First-principles data

compound	symmetry	functional	result
SrPb4S5	Immm	r2SCAN meta-GGA	density ρ 6.651 g/cm3; mean nearest-neighbour (NN) spacing 2.991 Å; unit-cell edge length a 4.237 Å; b-axis lattice constant 5.987 Å; lattice parameter c 21.20 Å; avg. distance from S to its 6 NNs 2.996 Å
LaCuO2	P63/mmc	HSE06 hybrid DFT	density ρ 5.391 g/cm3; mean nearest-neighbour (NN) spacing 1.971 Å; unit-cell edge length a 3.826 Å; lattice parameter c 11.39 Å; avg. distance from La to its 6 NNs 2.439 Å
LaAlSe2	P21	r2SCAN meta-GGA	density ρ 5.335 g/cm3; mean nearest-neighbour (NN) spacing 2.637 Å; unit-cell edge length a 4.288 Å; b-axis lattice constant 6.774 Å; lattice parameter c 7.222 Å; lattice angle β of the conventional cell 106.1 degrees
TiIr2Sn	I4/mmm	r2SCAN meta-GGA	density ρ 14.55 g/cm3; mean nearest-neighbour (NN) spacing 2.774 Å; avg. distance from Ir to its 12 NNs 2.817 Å
Rb2PdCd2Cl8	C2/m	r2SCAN meta-GGA	density ρ 3.732 g/cm3; mean nearest-neighbour (NN) spacing 2.525 Å; unit-cell edge length a 11.85 Å; b-axis lattice constant 6.699 Å; lattice parameter c 9.252 Å; lattice angle β of the conventional cell 107.7 degrees
TaTi4Al5	P4/mmm	r2SCAN meta-GGA	density ρ 5.214 g/cm3; mean nearest-neighbour (NN) spacing 2.812 Å; unit-cell edge length a 2.812 Å; lattice parameter c 20.43 Å; average distance from the Ti site to its 8 nearest neighbors 2.825 Å
YPd2AgGa2	P-3m1	r2SCAN meta-GGA	density ρ 8.490 g/cm3; mean nearest-neighbour (NN) spacing 2.692 Å; unit-cell edge length a 4.390 Å; lattice parameter c 6.434 Å; average distance from the Ag site to its 14 nearest neighbors 2.921 Å
RuTiAl	I4mm	r2SCAN meta-GGA	density ρ 6.631 g/cm3; mean nearest-neighbour (NN) spacing 2.611 Å; avg. distance from Al to its 14 NNs 2.862 Å; avg. distance from Ti to its 14 NNs 2.861 Å
BaSrPH	P63mc	r2SCAN meta-GGA	density ρ 3.688 g/cm3; mean nearest-neighbour (NN) spacing 2.731 Å; unit-cell edge length a 5.051 Å; lattice parameter c 10.47 Å; mean first-shell distance at the Sr site 2.516 Å
Sc4La3BiO12	P1	DFT (PBEsol)	density ρ 6.272 g/cm3; mean nearest-neighbour (NN) spacing 2.125 Å; unit-cell edge length a 5.712 Å; b-axis lattice constant 5.713 Å; lattice parameter c 9.894 Å; avg. distance from Bi to its 4 NNs 2.320 Å
TaHfSi2P2	P4mm	DFT (PBEsol)	density ρ 8.535 g/cm3; mean nearest-neighbour (NN) spacing 2.558 Å; unit-cell edge length a 3.434 Å; lattice parameter c 7.878 Å; average distance from the Hf site to its 9 nearest neighbors 2.699 Å
ZrPd2	Fddd	r2SCAN meta-GGA	density ρ 9.880 g/cm3; mean nearest-neighbour (NN) spacing 2.783 Å; unit-cell edge length a 5.020 Å; b-axis lattice constant 8.555 Å; lattice parameter c 9.519 Å; average distance from the Zr site to its 10 nearest neighbors 2.838 Å
Ti3Mo3Si4	Amm2	r2SCAN meta-GGA	density ρ 6.188 g/cm3; mean nearest-neighbour (NN) spacing 2.472 Å; unit-cell edge length a 3.429 Å; b-axis lattice constant 9.287 Å; lattice parameter c 9.165 Å; mean first-shell distance at the Mo site 2.565 Å
MnCo2AgN	P4/mmm	r2SCAN meta-GGA	density ρ 8.399 g/cm3; mean nearest-neighbour (NN) spacing 2.088 Å; unit-cell edge length a 3.829 Å; lattice parameter c 3.974 Å; average distance from the Ag site to its 12 nearest neighbors 2.742 Å
InAu2AsS4	P1	DFT (PBEsol)	density ρ 6.206 g/cm3; mean nearest-neighbour (NN) spacing 2.321 Å; b-axis lattice constant 6.144 Å; lattice parameter c 6.578 Å; mean first-shell distance at the S site 2.477 Å
MgSnO3	Cmcm	r2SCAN meta-GGA	density ρ 5.865 g/cm3; mean nearest-neighbour (NN) spacing 2.062 Å; unit-cell edge length a 2.997 Å; b-axis lattice constant 9.772 Å; lattice parameter c 7.386 Å; average distance from the Sn site to its 6 nearest neighbors 2.075 Å